Calculated properties

compound; symmetry; functional; bulk elastic modulus [GPa]
TiMoPd; P4/nmm, no. 129; GGA-PBEsol; 200
TaAsO5; P4/n, no. 85; GGA-PBEsol; 70